[r2SCAN+rVV10] PaHo3Rb3S8 (space group R-3m): net non-4f magnetic moment = 0.00 μB per formula unit
[r2SCAN+rVV10] C12H12N2O4 (space group P-1): conduction-band effective mass = 6.00 m₀
[r2SCAN+rVV10] C6H8CoO4 (space group P2/c): mean net atomic charge of Co from Bader analysis = 1.39 e, mean net atomic charge of H from Bader analysis = 0.03 e, mean net atomic charge of C from Bader analysis = 0.56 e
[r2SCAN] Mn2NbHf (space group P4/mmm): size of the Nb NMR quadrupolar coupling C_Q = 14.0 MHz, highest Nb NQR frequency = 2.34 MHz, principal EFG component V_zz at the Mn site = 1.88 ×10²¹ V/m², (V_xx − V_yy)/V_zz at the Mn site = 0.39, size of the Mn NMR quadrupolar coupling C_Q = 15.0 MHz, highest Mn NQR frequency = 4.38 MHz
[r2SCAN] AuYLa2 (space group Imm2): free-carrier plasma energy without interband screening = 2.93 eV, minimum Drude plasma frequency over polarization directions = 2.63 eV, energy of the lowest plasmon mode = 10.88 eV, plasmonic quality factor −ε_1/ε_2 at 633 nm = 0.29, fraction of incident sunlight absorbed by an opaque specimen = 37 %, daylight transmission at 10 nm thickness = 25 %
[r2SCAN] Cu2Ni3Ti2 (space group C2/m): absorption cross section per particle volume (C_abs/V) for a small sphere immersed in water, 400 to 700 nm = 9.5 μm²/μm³, absorption cross section per particle volume (C_abs/V) for a small sphere immersed in water, 700 to 1350 nm = 3.5 μm²/μm³
[r2SCAN] Zn2Au4AgCu (space group R-3m): mean net atomic charge of Cu from Bader analysis = 0.36 e, mean net atomic charge of Ag from Bader analysis = 0.18 e, mean net atomic charge of Au from Bader analysis = -0.46 e, mean net atomic charge of Zn from Bader analysis = 0.65 e
[r2SCAN] In3TiZr2 (space group Cmmm): volume = 21.1 Å3/atom